Calculated properties

With DFT-r2SCAN, we obtain for a Ti dopant on a Pt site in Al₂Pt (Fm3̄m) a Bader charge of Ti of 0.51 e, a magnetic moment of Ti of 0 μB, a relaxation volume of 5.9 Å³ and a shortest Ti-Al distance of 2.64 Å.
Calculations on an ordered alloy with In on 1 of 16 Ge sites in Ge (Fd-3m) (neutral Ge15In cell of symmetry F-43m, in shear on (111) along [11-2], other stresses relaxed) with DFT-r2SCAN yield a volume change (at 21% shear strain) of -0.6 %, a volume change (at 24.5% shear strain) of -1.1 %, a volume change (at 25.9% shear strain) of -1.3 %, a volume change (at 28% shear strain) of -1.6 %, a volume change (at 31.5% shear strain) of -2.2 % and a volume change (at 35% shear strain) of -3.0 %.
With r2SCAN molecular dynamics, we obtain for the recoil ejection of TiO from the surface of initially bare TiN(100), with N replaced by O at 5.6 per nm² (E_kick = 11.17 eV away from the surface along its normal, on TiO as a whole incl. bridging ligands, single run, 3 Ti-N, 1 Ti-O and 4 O-Ti anchoring bonds, Ti 0.27 Å below the topmost atom, 0.71 nm² cell, 0 K) a force pulling the TiO back (at 9.2 fs) of 3.01 eV/Å, a force pulling the TiO back (at 19.35 fs) of 4.09 eV/Å, a force pulling the TiO back (at 30.47 fs) of 4.51 eV/Å, a force pulling the TiO back (at 43.15 fs) of 3.30 eV/Å, a force pulling the TiO back (at 60.35 fs) of 1.60 eV/Å and a force pulling the TiO back (at 79.23 fs) of 2.16 eV/Å.
With PBEsol on HSE06 geometries, we obtain for Fe on Ga's site next to Li on Ga's site in wurtzite GaN (P63mc) (charge -2, spin 5/2, about Cs symmetry, nucleus: Ga with 4 N at 1.93 to 1.96 Å, 3.21 Å from the atom with the most spin, mean of 2 alike) a quadrupole coupling eQVzz/h of ⁶⁹Ga of -5.35 MHz and a net spin on the atom (in its Voronoi cell) of 0.014 electrons.
Calculations on the transition state of the gas-phase reaction CoCp2 + Si(OCH3)(OSiH3)3 → Co(CH3O)Cp + Si(OSiH3)3(cyclo[CHCHCHCHCH]) (quartet path; second reactant: a molecular model of a methoxy group; surface modeled: silica) with ωB97X-D3(BJ) (remark: another of the model's groups binds in the highest saddle, which may lie too low) yield a magnitude of the imaginary frequency of 130 cm-1, a Co-O distance (additional bond between the two reactants) of 2.43 Å, a Co-O Mayer bond order (additional bond between the two reactants) of 0.16, a C-Si distance (additional bond between the two reactants) of 2.61 Å, a C-Si Mayer bond order (additional bond between the two reactants) of 0.25 and a total Hirshfeld charge on the first reactant's atoms of 0.06 e.
Calculations on adsorbed SiH₃SiH₂ on Mo(321) with preadsorbed F at 10.8 atoms/nm² (surface cell area 1.11 nm²) with RPBE//rev-vdW-DF2 (remark: the same calculation in rev-vdW-DF2 missed its lab check on clean surfaces; an adsorbed state may be short-lived) yield a formation energy (against SiH4(g) and H2(g)) of 0.16 eV.
With DFT-r2SCAN, we obtain for Zr on Nb's site in amorphous Ni60Nb40 (mean over sites) (remark: not checked against measurements; a learned potential made the glass; only 2 sites gave a value; sites were chosen for an easy hop of the host's atom) a binding energy to a neighbouring Nb vacancy (positive if they attract) of 0.17 eV and a barrier to hop into a neighbouring Nb vacancy of 0.32 eV.
Calculations on a 4-atom Al cluster on bare Si(100), with buckled dimers (p(2×2)) (unreacted with the surface) with HSE06+D3(BJ)//r2SCAN+rVV10 (remark: the same calculation in r2SCAN+rVV10 missed its lab check) yield an energy of the heaped or upright form less the flat-lying form of 1.79 eV.
Calculations on a C atom (bonded to O and 3 C) of intact adsorbed tBuOH on hydroxylated monoclinic HfO2(-111), with 2.3 terminal OH and 2.3 bridging OH per nm² (coverage 0.76 per nm²) with PBEsol ΔSCF on r2SCAN+rVV10 geometries (remark: its lab check passed, but had no case like this) yield a core-level C 1s binding energy (from the vacuum level of the adsorbate-free surface, calibrated to one measured line) of 291.94 eV.
With r2SCAN+rVV10, we obtain for a free-standing (211) slab of antipolar orthorhombic (Pbca) Hf₀.₅Zr₀.₅O₂ with 5 cation layers (Miller indices referred to a 10.0 × 5.2 × 5.1 Å cell, alternating Hf and Zr planes, 4 O replaced by NH per 90 Å² cell on each surface) (remark: not checked against measurements; sensitive to the arrangement of H; the k-mesh can miss a band edge) an electron affinity (from the bulk band edge, face with the higher vacuum level) of 2.11 eV and an electron affinity (from the bulk band edge, face with the lower vacuum level) of 2.07 eV.
With optB86b-vdW on r2SCAN geometries, we obtain for Fe at an interstitial site in WN (Pm3̄m) (remark: not checked against measurements) a solution energy (against bulk Fe) of 0.39 eV.
Calculations on a freestanding Hf₀.₅Zr₀.₅O₂ membrane with (100) faces and 6 cation layers, derived from the polar oIII polymorph (Pca2_1) (c-axis polar, Hf and Zr planes alternating, (1×2) cell, no adsorbates, 2 Ga substituted for Hf and 1 O vacancy in each 51 Å² cell, dopants in the first cation layer at the face of lower vacuum level before doping) with r2SCAN+rVV10 (remark: this method missed its lab check; the doped film is only metastable; the doped film is only metastable with the dopants in the middle) yield a segregation energy from the film's middle (negative if favorable) of -1.333 eV per Ga.
Calculations on an O atom (bonded to 1 In and 2 Ga; 2.69 Å from the defect) at an O vacancy holding two H (charge 0; as two H on metals; the missing O was bonded to 1 In, 2 Ga and 1 Zn; nearest metals Ga at 2.0 Å, Ga at 2.2 Å, In at 2.3 Å, Zn at 2.8 Å and Ga at 3.4 Å) in amorphous mixed oxide of indium, gallium and zinc in the atomic proportions 2:3:1 with LAK on r2SCAN geometries (remark: such values missed their lab check; a learned potential made the glass) yield a quadrupole coupling C_Q of ¹⁷O of 4.73 MHz.
With rev-vdW-DF2, we obtain for AlH(CH₃)₂* → Al(CH₃)₂* + H* on F-precovered, Al-terminated Al₃Ti(110) (15.0 F/nm²) (surface cell area 1.4 nm²) (remark: the layer has a lower arrangement that the search missed; the saddle has no imaginary mode on a rigid slab; the surface itself rearranges; may include a further rebuilding of the surface) a Al-H distance in the transition state (breaking bond) of 2.32 Å, a net Bader charge on the adsorbate in the transition state of 0.18 e and a zero-point correction to the forward barrier of -0.04 eV.
With r2SCAN+rVV10//rev-vdW-DF2, we obtain for the reaction Al(CH3CH(CH2)CH3)3* → Al(CH3CH(CH2)CH3)2* + CH3CH(CH2)CH3* on Al-terminated RuAl(100) precovered with 1.9 CH3CH(CH2)CH3 per nm² (surface cell area 1.61 nm²) (remark: the same calculation in rev-vdW-DF2 missed its lab check on clean surfaces' barriers) an activation barrier from the adsorbed reactant of 0.98 eV.
Calculations on Re_Zr in a-Zr₄₁Si₁₁N₄₈ (average over sites) with RPBE on r2SCAN geometries (remark: not checked against measurements; a learned potential made the glass; some hops don't start from their lowest state; sites were chosen for an easy hop of the host's atom) yield a binding energy to a neighbouring Zr vacancy (positive if they attract) of -0.17 eV, a barrier to hop into a neighbouring Zr vacancy of 1.68 eV and an activation energy of the vacancy hop relative to Zr's own (barrier difference less binding) of -0.32 eV.